Crystal & Space group & Case & Theory & Remark & Result \\
\hline
Ba2BiN6Pb & C2/m, No. 12 & on the lattice of Ba2BiPbO6 & DFT (PBEsol) & - & density of states N(E) averaged over approximately EF ± 0.2 eV 1.379 states/eV per atom \\
BiBrNi2 & P-4m2, No. 115 & - & DFT (PBE) & - & density of states N(E) averaged over approximately EF ± 0.2 eV 0.610 states/eV per atom; mean magnitude of the group velocity on the Fermi surface 1.565 10⁵ m/s \\
Au3In & P-3m1, No. 164 & - & DFT-LDA & - & density of states N(E) averaged over approximately EF ± 0.2 eV 0.348 states/eV per atom \\
Fe2MnNi & P2/m & on the lattice of Fe2PtNi & DFT (PBE) & - & density of states N(E) averaged over approximately EF ± 0.2 eV 1.149 states/eV per atom; mean magnitude of the group velocity on the Fermi surface 2.125 10⁵ m/s; DOS spin polarization near EF -50.43 %; maximum local spin moment 3.190 μB \\
PtO2 & Fm-3m & - & DFT-LDA & - & density of states N(E) averaged over approximately EF ± 0.2 eV 0.539 states/eV per atom; mean magnitude of the group velocity on the Fermi surface 4.875 10⁵ m/s \\
WMoSi4 & C2/m & +4.5% shear strain between [001] and [010] & DFT (PBE) & - & density of states N(E) averaged over approximately EF ± 0.2 eV 0.089 states/eV per atom; energy relative to the unstrained structure 17.02 meV/atom; stress in shear 8.772 GPa \\
MoCo2B4 & Immm & -3% biaxial strain in the (010) plane & r2SCAN meta-GGA & - & density of states N(E) averaged over approximately EF ± 0.2 eV 0.237 states/eV per atom \\
B2 RuNb & Pm-3m & - & PBEsol+SOC & - & density of states N(E) averaged over approximately EF ± 0.2 eV 1.527 states/eV per atom; mean magnitude of the group velocity on the Fermi surface 3.414 10⁵ m/s \\
Ru3SiSnY & P-6m2, No. 187 & - & DFT (PBEsol) & - & density of states N(E) averaged over approximately EF ± 0.2 eV 0.967 states/eV per atom; DOS spin polarization near EF -7.47 %; maximum local spin moment 0.106 μB \\
PtSe6SnV & P3m1, No. 156 & +0.5% uniaxial strain along [11-20] & rev-vdW-DF2 & - & density of states N(E) averaged over approximately EF ± 0.2 eV 0.370 states/eV per atom; DOS spin polarization near EF 70.38 %; maximum local spin moment 1.428 μB; energy relative to the unstrained structure 0.139 meV/atom; applied uniaxial stress (σ > 0 for tension) 0.377 GPa \\
ErP2 & P6/mmm & - & DFT (PBEsol) & - & density of states N(E) averaged over approximately EF ± 0.2 eV 2.530 states/eV per atom; mean magnitude of the group velocity on the Fermi surface 1.510 10⁵ m/s; DOS spin polarization near EF -82.94 %; maximum local spin moment 2.417 μB \\
Au2HfO4Pb & P-3m1, No. 164 & on the lattice of Ag2PbHfO4 & DFT (PBE) & doubtful & density of states N(E) averaged over approximately EF ± 0.2 eV 0.182 states/eV per atom \\
fluorite-type Al2Pt & - & - & MS2 & - & density of states N(E) averaged over approximately EF ± 0.2 eV 0.387 states/eV per atom; mean magnitude of the group velocity on the Fermi surface 10.07 10⁵ m/s \\
NbSeTe & - & 2D sheet & r2SCAN+rVV10 & - & density of states N(E) averaged over approximately EF ± 0.2 eV 0.930 states/eV per atom \\
CGeNi & F-43m, No. 216 & on the lattice of NiSiC & DFT (PBEsol) & - & density of states N(E) averaged over approximately EF ± 0.2 eV 0.324 states/eV per atom; mean magnitude of the group velocity on the Fermi surface 5.428 10⁵ m/s; maximum local spin moment 0.000 μB \\
rocksalt InSe & Fm-3m, No. 225 & - & r2SCAN meta-GGA & - & density of states N(E) averaged over approximately EF ± 0.2 eV 0.484 states/eV per atom; mean magnitude of the group velocity on the Fermi surface 8.449 10⁵ m/s \\
BIn2Sb3 & Imm2, No. 44 & +2.4% uniaxial strain along [001], other dimensions held & PBE+D3(BJ) & - & density of states N(E) averaged over approximately EF ± 0.2 eV 0.088 states/eV per atom; energy relative to the unstrained structure 4.319 meV/atom; applied uniaxial stress (σ > 0 for tension) 1.942 GPa \\
Ag2HgSi & F-43m & - & PBE+D3(BJ) & - & density of states N(E) averaged over approximately EF ± 0.2 eV 0.467 states/eV per atom; mean magnitude of the group velocity on the Fermi surface 7.471 10⁵ m/s \\
SSe3WZr & P3m1, No. 156 & - & GFN1-xTB (tight binding) & - & density of states N(E) averaged over approximately EF ± 0.2 eV 0.193 states/eV per atom; isotropic shear modulus μ (Hill approximation) 21.07 GPa; Young's modulus (Voigt–Reuss–Hill average) 55.53 GPa; C11 130.5 GPa; C12 46.92 GPa; C13 15.89 GPa \\
Bi2Na3 & C2/c, No. 15 & -2.4% uniaxial strain along [100] & DFT (PBEsol) & doubtful & density of states N(E) averaged over approximately EF ± 0.2 eV 0.293 states/eV per atom \\
MoN & P63mc & - & WC & doubtful & density of states N(E) averaged over approximately EF ± 0.2 eV 0.710 states/eV per atom; mean magnitude of the group velocity on the Fermi surface 3.788 10⁵ m/s \\
CSi3Sn6 & Cm, No. 8 & - & DFT (PBEsol) & - & density of states N(E) averaged over approximately EF ± 0.2 eV 0.204 states/eV per atom \\
ordered SrGa1.5Al2.5 & P2, No. 3 & - & PBE+D3(BJ) & - & density of states N(E) averaged over approximately EF ± 0.2 eV 0.236 states/eV per atom \\
AlCoTiW & Pmmm, No. 47 & - & DFT (PBEsol) & - & density of states N(E) averaged over approximately EF ± 0.2 eV 1.069 states/eV per atom; mean magnitude of the group velocity on the Fermi surface 3.098 10⁵ m/s \\
AgCu2Pd3Sn2 & Pm, No. 6 & +1.6% biaxial strain in the (001) plane & DFT-LDA & - & density of states N(E) averaged over approximately EF ± 0.2 eV 0.402 states/eV per atom \\
Al2CoCu & R3m, No. 160 & +1% biaxial strain in the (10-10) plane & DFT (PBE) & - & density of states N(E) averaged over approximately EF ± 0.2 eV 0.759 states/eV per atom; mean magnitude of the group velocity on the Fermi surface 3.133 10⁵ m/s; DOS spin polarization near EF -48.10 %; maximum local spin moment 1.089 μB; energy relative to the unstrained structure 1.291 meV/atom; mean in-plane normal stress in the tension-positive convention 1.587 GPa \\
HfSnSe2Te2 & - & sheet, on the lattice of HfTiSe2Te2 & r2SCAN meta-GGA & - & density of states N(E) averaged over approximately EF ± 0.2 eV 0.246 states/eV per atom \\
As3CsPb4 & P4/mmm, No. 123 & - & DFT (PBEsol) & - & density of states N(E) averaged over approximately EF ± 0.2 eV 0.285 states/eV per atom \\
C2CrN2Nb3 & Cm, No. 8 & - & LAK & - & density of states N(E) averaged over approximately EF ± 0.2 eV 0.324 states/eV per atom \\
Pt2Ni2SiGe3 & Pm & - & r2SCAN meta-GGA & - & density of states N(E) averaged over approximately EF ± 0.2 eV 0.300 states/eV per atom \\
Ag3In3BiSb & Pmm2 & - & r2SCAN meta-GGA & doubtful: the k-mesh, or the interpolation on it, may be too coarse & density of states N(E) averaged over approximately EF ± 0.2 eV 0.357 states/eV per atom \\
Al3PtRh2 & Cmmm, No. 65 & - & WC & - & density of states N(E) averaged over approximately EF ± 0.2 eV 0.263 states/eV per atom \\